First-principles data

[r2SCAN] wolframite nickel tungstate, -0.75% biaxial strain parallel to (010) (remark: not the ground state): softest optical mode frequency at q = 0 (negative if unstable) = 97.90 cm⁻¹
[HSE06] Ga₃LaSc₂ in P4/mmm, -0.8% biaxial strain parallel to (001): softest optical mode frequency at q = 0 (negative if unstable) = 78.24 cm⁻¹
[rVV10] OsO₄ (osmium tetroxide) in I-42m, at a pressure of 2 GPa: softest optical mode frequency at q = 0 (negative if unstable) = 132.2 cm⁻¹
[EAM (force field)] Al₂Co₃Mo₃ in R32: softest optical mode frequency at q = 0 (negative if unstable) = 87.90 cm⁻¹
[r2SCAN] Nb5Cr in Cmmm, at 10 GPa: softest optical mode frequency at q = 0 (negative if unstable) = 131.2 cm⁻¹
[PET-OMAD-S (machine-learned potential)] La₃Sn in I4/mmm: softest optical mode frequency at q = 0 (negative if unstable) = 51.52 cm⁻¹
[PBEsol] Al₄AsB₂N₅ in P3m1: softest optical mode frequency at q = 0 (negative if unstable) = 34.53 cm⁻¹
[MACE-MPA-0 (machine-learned potential)] Bi₂O₇Sc₂Sr in R32: softest optical mode frequency at q = 0 (negative if unstable) = -61.39 cm⁻¹
[HSE06] Ir₂NiTa in I-4m2: softest optical mode frequency at q = 0 (negative if unstable) = 46.02 cm⁻¹
[r2SCAN] AgCsKSb in P2₁/m, (001) plane strained biaxially by -3.6%, remaining dimensions unchanged: softest optical mode frequency at q = 0 (negative if unstable) = 45.91 cm⁻¹
[PBEsol] As₄Ba₃Cd₂Hg₂ in P-3m1: softest optical mode frequency at q = 0 (negative if unstable) = 32.78 cm⁻¹
[PBEsol] TaW2Nb in C2/m: softest optical mode frequency at q = 0 (negative if unstable) = 140.1 cm⁻¹, electron-phonon coupling constant λ = 0.329, electronic mean free path at T = 300 K = 13.35 nm